Calculated properties

| crystal | case | theory | remark | weakest principal component of the ruthenium-101 hyperfine interaction [MHz] | principal component of the ruthenium-101 hyperfine interaction with the second-largest magnitude [MHz] | ¹⁰¹Ru HFC principal value A_i (largest in magnitude) [MHz] | A_iso core-polarization term for ¹⁰¹Ru [MHz] |
|---|---|---|---|---|---|---|---|
| wurtzite ZnO | Ru on the Zn site, charge 0, spin 2, about Cs symmetry, nucleus: Ru with 4 O at 2.08 to 2.21 Å, part of the defect and with the most spin | DFT-HSE06 | transition-metal guests' couplings missed their lab check; the orbital term is left out, and may be large | 57.9 | 81.2 | 91.5 | 19.9 |